Simulation summary

| Compound | Symmetry | Case | Method | Remark | Result |
|---|---|---|---|---|---|
| BeTa2 | I4/mcm | - | DFT (r2SCAN) | not checked against measurements | ρ₀λ product along a (constant mean free path approximation) 13.9 ×10⁻¹⁶ Ω m²; c-axis ρ₀λ figure of merit in the constant-mean-free-path approximation 9.15 ×10⁻¹⁶ Ω m²; (ρ₀λ)_avg, average over transport directions, constant mean free path 11.9 ×10⁻¹⁶ Ω m² |
| aqueous cleavage of the Si-O bond of SiH-O at a corner of the cage Si4O6, whose other corners bear H (a cluster model of hydrogen silsesquioxane) by water | - | extra explicit H2O: 3, medium: pure water, mechanism: associative | ωB97M-V/SMD//B3LYP-D4 | this method missed its lab check; the change with temperature is unreliable | Δ‡G at 80 °C (greatest increase from the reactants or any preceding local minimum) 62.1 kJ mol⁻¹; log10 of the Eyring rate constant per bond (s⁻¹) in pure water at 80 °C 3.7; Δ‡G at 160 °C (greatest increase from the reactants or any preceding local minimum) 75.4 kJ mol⁻¹; log10 of the Eyring rate constant per bond (s⁻¹) in pure water at 160 °C 3.9 |
| amorphous HfO2 bearing 6.7 OH groups per square nanometer | - | C atom (bonded to 2 H, O and C) of intact adsorbed EtOH, adsorbed at a surface density of 0.84 × 10¹⁴ per cm² | PBEsol ΔSCF on r2SCAN+rVV10 geometries | not checked against measurements; one small patch, and a learned potential made the glass | core-level C 1s binding-energy shift (relative to C bonded to 2 H, O and C in gaseous EtOH) -1.06 eV |
| perovskite CaTiO3 with 7 Hf for Ti in 8 formula units | - | one quasi-random cell, stress-free, space group P-1 | r2SCAN+rVV10 | not checked against measurements | mean Ca–X distance (X = bonded atom) 2.444 Å; minimum Ca bond distance d_min 2.302 Å; effective number of nearest neighbors around Ca 6.6; Δr_max(Ca) from the ideal site 0.33 Å; mean Hf–X distance (X = bonded atom) 2.075 Å; minimum Hf bond distance d_min 2.061 Å |